Calculated properties

WSSe (P3m1), P3m1 order with 13% unlike pairs
functional: r2SCAN+D3(BJ)
average volume per atom: 19.2 Å^3/atom

LaY2Co2B2O3 (I4/mmm), +1% biaxial strain in the (001) plane, other dimensions held
functional: rMS-RPBEl
near-Fermi-level density of states (DOS, window half-width ≈ 0.2 eV): 0.292 states/eV per atom

LiBaP (P6₃/mmc)
functional: SCAN+rVV10
enthalpy of formation: -1.11 eV per atom

Al₃AgMn₂ (P4/mmm), uniaxially strained by -4.5% along [001]
functional: WC
computed bandgap energy: 0.00 eV